DFT results

## CdHg₂S₃ (cadmium mercury sulfide) [Cmc2₁, orthorhombic], (100) surface plane, film thickness 18.6 Å
MS1 results
E_vac − E_VBM: 5.17 eV

## CuI2O6 [P21], Au substituting for Cu, 1 in 4
HSE06 results
remark: doubtful
calculated width of the largest electronic gap close to EF: 2.085 eV

## intermetallic LaAg₂Al₂ [I4/mmm, tetragonal], (100) surface plane, film thickness 6.7 Å
r2SCAN+D4 results
electronic DOS in a window of about ±0.2 eV centered on the Fermi energy: 0.699 states/eV per atom

## ZrTiNb₂N₄ (zirconium titanium niobium nitride) [P3m1, trigonal], Ti_Zr⁰, 32-atom host supercell
r2SCAN+SOC results
electronic DOS in a window of about ±0.4 eV centered on the Fermi energy: 0.324 states/eV per atom

## Mg₂Al₂S₃Te₂ [P-3m1, trigonal], two-dimensional (2D) nanosheet, number of layers: 1
r2SCAN+rVV10 results
remark: doubtful: it includes the strain energy of another functional's geometry
E_f: -1.17 eV atom⁻¹

## intermetallic Ca₄Pt₃ [R-3m, rhombohedral]
MACE-MPA-0 (machine-learned potential) results
K0: 57 GPa

## Y2FeCo3 [P63/mmc], (10-10) surface, 13.2 Å film
HISS results
remark: doubtful: it includes the strain energy of another functional's geometry
γ_surf: 0.67 J m-2

## HfZrTi4N6 [Cm]
r²SCAN results
average bond length from Hf to its 6 closest atoms: 2.192 Å
average bond length from Zr to its 6 closest atoms: 2.214 Å